Computed values

r²SCAN+U run on Mo6In5Fe4NaO32 in P1, no. 1 (remark: the magnetic order is undecided) finished: largest atomic moment = 3.84 μB, magnetisation = 0.04 T, size of the spin polarisation at Fermi level = 6 %, lead of parallel spins over the best other order = -164 meV per magnetic atom
r²SCAN+rVV10 run on IrAlMgNaO6 in P312, no. 149 (remark: the magnetic order is undecided) finished: largest atomic moment = 1.15 μB, magnetisation = 0.00 T
r²SCAN+U+rVV10 run on FeSiO3 in Pbca finished: largest atomic moment = 3.47 μB, magnetisation = 0.00 T, lead of parallel spins over the best other order = -2 meV per magnetic atom
HSE06 run on V3TaAl6O16 in P-1, no. 2 finished: largest atomic moment = 1.52 μB, magnetisation = 0.00 T, lead of parallel spins over the best other order = -2 meV per magnetic atom
r²SCAN+rVV10 run on SnNiLa2S6 in P21/m, no. 11 (remark: the magnetic order is undecided) finished: largest atomic moment = 1.36 μB, magnetisation = 0.10 T, size of the spin polarisation at Fermi level = 69 %, lead of parallel spins over the best other order = 0.0 meV per magnetic atom
r²SCAN+U+rVV10 run on Os2Cr2O11 in R-3m, no. 166 finished: largest atomic moment = 0.52 μB, magnetisation = 0.00 T, lead of parallel spins over the best other order = -46 meV per magnetic atom
r²SCAN+U run on YTi15O24 in R-3 finished: largest atomic moment = 0.74 μB, magnetisation = 0.39 T, lead of parallel spins over the best other order = 3 meV per magnetic atom
r²SCAN+rVV10 run on Cu2AgPO4 in P-1, no. 2 finished: largest atomic moment = 0.71 μB, magnetisation = 0.00 T, size of the spin polarisation at Fermi level = 0.00 %, lead of parallel spins over the best other order = -10 meV per magnetic atom
r2SCAN run on V4Nb4Sr5Na3O24 in C2, no. 5 finished: largest atomic moment = 0.89 μB, magnetisation = 0.12 T, size of the spin polarisation at Fermi level = 100 %, lead of parallel spins over the best other order = 10.3 meV per magnetic atom
r2SCAN run on MnBaSbSe4 in C2/m, no. 12 finished: largest atomic moment = 4.23 μB, magnetisation = 0.00 T, lead of parallel spins over the best other order = -18.8 meV per magnetic atom
r²SCAN+rVV10 run on V2TaZrSe6 in P-1, no. 2 finished: largest atomic moment = 1.97 μB, magnetisation = 0.00 T, size of the spin polarisation at Fermi level = 0.00 %, lead of parallel spins over the best other order = -21 meV per magnetic atom
r²SCAN+U+rVV10 run on NiBiY2O6 in P1, no. 1 (remark: the magnetic order is undecided) finished: largest atomic moment = 1.68 μB, magnetisation = 0.06 T, lead of parallel spins over the best other order = -1 meV per magnetic atom